| Formula | Space group | Method | Remark | Result |
|---|---|---|---|---|
| Y6NiI10 | P-1 | r2SCAN+rVV10 | - | stiffness coefficient c24 -1.4 GPa; stiffness coefficient c25 -1.3 GPa; stiffness coefficient c26 -4.6 GPa; stiffness coefficient c34 -5.4 GPa; stiffness coefficient c35 -3.1 GPa; stiffness coefficient c36 0.0 GPa |
| C8H2Mn2O6 | R-3 | r2SCAN+rVV10 | - | mean Bader charge on manganese atoms 1.55 e; mean Bader charge on hydrogen atoms 0.10 e; mean Bader charge on carbon atoms 0.56 e; mean Bader charge on oxygen atoms -1.30 e |
| Y2Rh3IrSi4 | P-4m2 | r2SCAN | - | bare intraband plasma frequency ħω_p 4.27 eV; unscreened plasma energy (minimum over polarisation directions) 2.85 eV; energy of the lowest-lying plasmon 19.02 eV; solar absorptance at zero transmittance 43 %; visible light transmission (VLT) through a 10 nm film 31 %; spectral extent of optical hyperbolicity 0.00 eV |
| La4MgPt | F-43m | r2SCAN | - | average volume per atom 32.0 Å³/atom |
| Na3Ho2ScSe6 | C2/m | HSE06 | 4f levels left out | calculated bandgap 2.46 eV |
| RhPt2Zn | P4/mmm | r2SCAN | - | Rh 4d PDOS per atom integrated over occupied states 8.4; EF-referenced center of mass of the occupied Rh 4d partial DOS -2.37 eV; Pt 5d PDOS per atom integrated over occupied states 9.0; EF-referenced center of mass of the occupied Pt 5d partial DOS -3.54 eV; Zn 3d PDOS per atom integrated over occupied states 10; EF-referenced center of mass of the occupied Zn 3d partial DOS -7.22 eV |
| Y3ZnAl | Cmcm | r2SCAN | metallic, and in good metals electrons carry most of the heat | B/G 1.52; longitudinal sound velocity 4.81 km/s; vt 2.85 km/s; average sound velocity 3.15 km/s; ΘD 320 K; minimal lattice thermal conductivity (k_min) 0.68 W m-1 K-1 |
| BaPdTe | I4_1md | r2SCAN+rVV10 | - | average electron effective mass 0.33 mₑ |
| WPd3Pt4 | I4/mmm | r2SCAN | - | bare intraband plasma frequency ħω_p 4.06 eV; unscreened plasma energy (minimum over polarisation directions) 3.69 eV; −ε′/ε″ (633 nm) 0.48; solar absorptance at zero transmittance 30 %; visible light transmission (VLT) through a 10 nm film 16 %; spectral extent of optical hyperbolicity 0.00 eV |
| Cu5Au4Zn2 | P2/m | r2SCAN | - | formation energy -0.03 eV atom⁻¹ |
| CrP2 (chromium diphosphide) | Cmc2_1 | HSE06 | - | calculated minimum direct band gap 0.41 eV; calculated SOC-corrected band gap 0.25 eV; calculated smallest same-k valence-to-conduction gap with SOC 0.39 eV |
| SrCu6Sn6 | Immm | r2SCAN | - | (ρλ)_max (worst transport axis) 23.8 ×10⁻¹⁶ Ω m² |
| FePd8Cu2 | C2/m | r2SCAN | - | magnetic moment on the iron atom 3.60 μB; magnetic moment on the copper atom 0.05 μB |
| Zn3CrN4 | Pmn2_1 | r2SCAN + SOC | - | SOC-induced valence-band spin splitting 0.00 meV; SOC-induced conduction-band spin splitting 0.00 meV |
| Y3MgIn3Te8 | R-3m | r2SCAN+rVV10 | - | Y-4d N(EF) per eV per Y atom 0.46; In-5s N(EF) per eV per In atom 0.74; In-5p N(EF) per eV per In atom 0.031; Te-5s N(EF) per eV per Te atom 0.021; Te-5p N(EF) per eV per Te atom 0.32 |
| CuMnRuO6 | C2/c | r2SCAN+U | - | Mn NQCC (absolute value) 3.76 MHz; max. NQR freq. (Mn) 1.01 MHz; electric field gradient (EFG) Vzz at ruthenium nuclei -4.04 ×10²¹ V/m²; ηQ(Ru) 0.43; Ru NQCC (absolute value) 44.9 MHz; max. NQR freq. (Ru) 13.0 MHz |